| Compound | Symmetry | System | Theory | Remark | Elongation along the sheet normal [angstrom] |
|---|---|---|---|---|---|
| germanium | Fd-3m | cleavage along a (111) plane decorated with H interstitials, 1 H per 2 primitive in-plane unit cells (planar density 3.58 × 10¹⁴ cm⁻²), electrically neutral cell, fracture plane between layers 2.46 Å apart, H inside the crystal before fracture | DFT (r2SCAN) | estimated from the stress that remains | 0.45 |